With RPBE//r2SCAN+rVV10, we obtain for the reaction 1/2 F2(g) → F(surface) on surface formed by adsorbing 7.1 F per nm² on clean NiSi(010) (Miller indices in the Pnma cell whose shortest axis is b) (1.13 nm² supercell) (remark: not checked against measurements; a rebuilt layer, which a real surface needn't reach; the starting surface has a lower form) a cumulative average reaction energy up to this coverage, starting from zero of -3.82 eV and an avg. reaction energy, initial coverage 3.5 nm⁻², final coverage as stated of -3.53 eV.
Calculations on an O atom (bonded to 1 In and 3 Zn at 1.94 to 2.08 Å) in amorphous In-Ga-Zn-O (In:Ga:Zn = 1:1:2) (pristine structure from quench run 4) with LAK on r2SCAN geometries (remark: such values missed their lab check; a learned potential made the glass) yield a ¹⁷O quadrupolar coupling constant C_Q of -2.14 MHz.
Calculations on the recoil ejection of Si(CH3) from the surface of Si(111), with one CH3 on each top Si atom (Si(CH₃) recoiling as a unit along the outward normal, bound to the surface by 3 Si–Si bonds, its Si initially 2.30 Å below the uppermost atom, 1.15 nm² supercell at 0 K) with PBEsol on r2SCAN geometries (remark: the same calculation in r2SCAN missed its lab check on differences between elements' cohesive energies) yield a ΔE for removal of neutral Si(CH₃) to infinity (all atoms frozen) of 6.49 eV.
With ωB97M(2)//PBE0-D3(BJ), we obtain for the gas-phase reaction [Hf(OH)4]2 → 2 Hf(OH)4 (remark: not checked against measurements) a 298 K dissociation enthalpy of 155.4 kJ mol⁻¹.
With r2SCAN+rVV10, we obtain for a surface O atom (bonded to 2 Si, and to Al of the adsorbate; 1.5 Å below the adsorbate-free surface's top heavy atom) beside intact adsorbed AlMe2Cl on amorphous SiO2 with 4.1 Si-CH3 per nm² (coverage 0.69 per nm²) (remark: one small patch, and a learned potential made the glass) a distance from O to its nearest bonded Si neighbour of 1.64 angstrom, a longest O–Si bond length of 1.68 angstrom and an interatomic distance of the O-Al bond (substrate to adsorbate) of 2.05 angstrom.
Calculations on MoRhP in Pnma (r2SCAN structure, axes b < a < c) with HSE06 yield a Sharvin conductance per unit area through the (001) plane of 0.117 ×10¹⁵ S/m², a Sharvin conductance per unit area through the (100) plane of 0.170 ×10¹⁵ S/m², a Sharvin conductance per unit area through the (010) plane of 0.232 ×10¹⁵ S/m², a Sharvin conductance per unit area through the (110) plane of 0.213 ×10¹⁵ S/m², a Sharvin conductance per unit area through the (101) plane of 0.156 ×10¹⁵ S/m² and a Sharvin conductance per unit area through the (011) plane of 0.212 ×10¹⁵ S/m².
With ωB97M-V//ωB97X-D3(BJ), we obtain for the reactant complex of the gas-phase abstraction Ru(EtCp)(dmpd) + OH → Ru(cyclo[C(CHCH3)CHCHCHCH])(dmpd) + H2O (doublet; dmpd: 2,4-dimethylpentadienyl) (remark: not checked against measurements) an enthalpy relative to the separated reactants at 298 K of -40.1 kJ mol⁻¹.
Calculations on the gas-phase dissociative ionization e⁻ + SiH3(SiMe3) → SiH3 + SiMe3⁺ + 2 e⁻ with CCSD(T)//ωB97X-D3(BJ) (remark: not checked against measurements) yield a thermodynamic threshold (T = 0 K) of 9.60 eV.
Calculations on the reaction Zr* + 2 Ga(CH3)3(g) → [2 Ga in Zr's place, with 2 CH3 adsorbed]* + Zr(CH3)4(g) at a top Zr atom (originally bonded to 6 O) on unmodified (-111) face of monoclinic-phase ZrO₂ (1.33 nm² supercell) with rev-vdW-DF2//r2SCAN+rVV10 (remark: not checked against measurements) yield a conversion reaction energy of 3.51 eV.
With r2SCAN, we obtain for NiAl in Pm-3m, no. 221 (uniaxial strain ⊥ (111), zero transverse strain) a minimum eigenvalue of the acoustic tensor at 12% tensile strain of 19.7 GPa.
Calculations on the gas-phase reaction Ga(iPr)Cl2 → GaHCl2 + propene with r2SCAN-D4//PBE0-D3(BJ) (remark: not checked against measurements) yield a reaction enthalpy ΔH_r at T = 298 K of 113.5 kJ mol⁻¹.
Calculations on an O atom (bonded to 2 In, 1 Ga and 1 Zn at 1.87 to 2.39 Å) in underdense amorphous InGaZnO₄ of density 5.24 g/cm³ (pristine structure from quench run 6) with r2SCAN with semicore states (remark: such values missed their lab check; a learned potential made the glass) yield a ¹⁷O quadrupolar coupling constant C_Q of -3.70 MHz.
With PBE0-D3(BJ)/SMD//B3LYP-D4 with no outer waters, we obtain for the aqueous conversion of [Hg(OH)(H2O)2]⁺ (distorted T-shaped, singlet) to [Hg(OH)(H2O)]⁺ (linear, singlet) (water in the balanced reaction taken as liquid) (remark: not checked against measurements) a ΔG° at 25 °C of -0.1 kJ mol⁻¹.
With optB88-vdW//rev-vdW-DF2, we obtain for the surface reaction Al(CH₃)₂F(a) → Al(CH₃)F(a) + CH₃(a) over Al-terminated TiAl(110) (γ phase) (remark: the same calculation in rev-vdW-DF2 missed its lab check) an E_TS − E_IS, with the adsorbed reactant as initial state of 0.06 eV and an E_a,app (from the gas-phase reactant) of -1.34 eV.
With HSE06 on r2SCAN+rVV10 geometries, we obtain for antipolar orthorhombic (Pbca) ZrO2 with Mn on 3.12% of the cation sites and compensating vacancies on 1.56% of the O sites (stress-free, one quasi-random Zr31MnO63 cell) (remark: not checked against measurements) a calculated energy gap (counting any defect levels) of 3.7 eV.
With PBE0-D3(BJ)//ωB97X-D3(BJ), we obtain for the dissociation of gaseous AsH₂(CF₃) into AsH₂ and CF₃ (remark: not checked against measurements) a bond dissociation energy D_0 of 2.60 eV.
Calculations on interstitial H next to interstitial H in HfZrO4 in Pc (polar orthorhombic phase, Hf and Zr in alternate (001) planes, charge -1, spin 1/2, about C1 symmetry, nucleus: Zr with 1 H at 2.10 Å and 7 O at 2.10 to 2.37 Å, with the most spin) with r2SCAN on HSE06 geometries (remark: hardly checked against measurements for such a metal; this charge is never the stable one; the orbital term is left out, and may be large; the isotropic part lacks core polarization; in a test radical the isotropic part was over 25% off the all-electron value) yield an anisotropic component (A∥ − A_iso)/2 of the ⁹¹Zr hyperfine tensor of -7.33 MHz.
Calculations on LiRuGa₂ in Fm-3m, no. 225 (orientation-averaged, single crystal, diffuse surface scattering (p = 0)) with r2SCAN + a Boltzmann size-effect model (remark: not checked against measurements; its bulk resistivity comes from a calculation that missed its lab check) yield a thin-film resistivity at 295 K and 5 nm thickness of 31.7 μΩ·cm, a thin-film resistivity at 295 K and 10 nm thickness of 27.3 μΩ·cm, a thin-film resistivity at 295 K and 20 nm thickness of 25.1 μΩ·cm and a thin-film resistivity at 295 K and 50 nm thickness of 23.9 μΩ·cm.
Calculations on phosphorus-doped SiGe (F-43m) with a dopant concentration of 8.7×10²⁰ atoms/cm³ (3.7% of the silicon replaced) (ordered alloy phase, periodic dopants in the neutral charge state, undoped r2SCAN lattice vectors, spin-orbit effects omitted) with TASK on r2SCAN geometries (remark: not checked against measurements) yield a folding-corrected band slope dE/dk at the Fermi surface relative to the undoped band's of 0.96, a spectral weight of the unfolded band at the Fermi surface of 93 %, a P-projected weight of the band at E_F of 7.5 % and a replaced-atom character of the undoped band at the Fermi surface of 1.7 %.
With r2SCAN, we obtain for an O atom (bonded to 1 In, 1 Ga and 1 Zn at 1.82 to 2.09 Å) in amorphous In-Ga-Zn-O (In:Ga:Zn = 2:1:2) (pristine structure from quench run 4) (remark: such values missed their lab check; a learned potential made the glass) a ¹⁷O quadrupolar coupling constant C_Q of 4.74 MHz and a η (EFG) of 0.30.
With harmonic transition-state theory on optB88-vdW//rev-vdW-DF2, we obtain for the reaction SiHF3* → SiHF2* + F* on Mo(111) (remark: the same calculation in rev-vdW-DF2 missed its lab check on barriers; it probably has a faster way to split; the saddle is mainly another motion than the bond's breaking) a log10 of the forward rate coefficient in s⁻¹ at 200 °C of 10.6, a log10 of the forward rate coefficient in s⁻¹ at 300 °C of 10.9, a log10 of the forward rate coefficient in s⁻¹ at 400 °C of 11.1, a base-10 logarithm of the per-site reverse rate constant in s⁻¹ at 300 °C and unit coverages of -2.6 and a log10 γ at 300 °C, γ = reaction probability per gas-surface collision of -1.3.
With r2SCAN+rVV10, we obtain for the etch step SF4(g) → 3 F (each on 1 Si) + SF (on 1 N), with the surface's Si-N parted (SF4 breaking its S-F bond) on pristine β-Si₃N₄(0001) (cell area 1.50 nm²) (remark: the surface is metastable, as it has a lower form) a ΔZPE_rxn (separated reactants → product) of 0.05 eV.
Calculations on S substituting for Co at the Σ9 (221)[1-10] symmetric tilt grain boundary in fluorite CoSi2 (one impurity atom per 1.27 nm²) with r2SCAN (remark: not checked against measurements) yield a change in ideal work of separation per segregant atom, Rice-Wang thermodynamic model, segregant at its most favourable site on either fracture surface (negative if embrittling) of -2.58 eV, a change in the Griffith work of interfacial separation due to the solute (most stable site on either fracture surface) of -0.33 J m-2 and a FS segregation energy of the solute from a substitutional site in bulk CoSi₂, minimum-energy site on either fracture surface (negative = bound) of -2.56 eV.
With transition-state theory on optB88-vdW//r2SCAN+rVV10 (no better than guessing on published processes), we obtain for the initial uptake of tetrakis(dimethylamido)hafnium after the inhibitor aniline (100 Pa; a full layer wherever it stays) on bare W(110) versus 4H-SiC(0001), with one H on each top Si atom (precursor at 10 Pa) (remark: r2SCAN+rVV10 missed its lab check on sticking probabilities; first steps on ideal surfaces, not a film's selectivity; this approach missed its lab check on selectivity; uptake on H-terminated SiC is rough; uptake on W(110) is rough) a log10 of the uptake rate on W(110) over that on H-terminated SiC (150 °C) of 8.2, a log10 of the uptake rate on W(110) over that on H-terminated SiC (250 °C) of 6.4 and a log10 of the uptake rate on W(110) over that on H-terminated SiC (350 °C) of 5.1.